Ga3AlBP5 (space group No. 160), -2.25% uniaxial strain along [11-20] by r2SCANh -> computed band-gap energy 1.50 eV
TiZrGe (space group No. 139) by MACE-MPA-0 (machine-learned potential) -> E_form -0.49 eV atom⁻¹
Li3Ag3In2Al4Se12 (space group I-4) by HSE06 -> highest Γ-point phonon frequency of the simulation cell 384.6 1/cm, alloy formation enthalpy from the I-4 parent compounds Ag3InAl2Se6 and Li3InAl2Se6 -2.474 meV atom⁻¹
B3N2As (space group No. 21) by PBEsol -> V/N 8.2 Å³/atom
TaRh2Zn (space group No. 47) by HSE06 (remark: without LO-TO splitting) -> ω_max(Γ) 220 1/cm
Al2S2Se (space group No. 109) by sX-LDA -> computed direct gap E_g,dir 3.548 eV
SrCu2Ga3 (space group No. 191) by vdW-DF3-opt1 -> N(E) within ~0.2 eV of E_F 0.288 states/eV per atom
ilmenite-type calcium metastannate, +2% biaxial strain in the (0001) plane by rigid-ion Morse (force field) -> strain-induced change in total energy 8.955 meV atom⁻¹, mean in-plane stress σ_∥ (positive = tensile) 5.293 GPa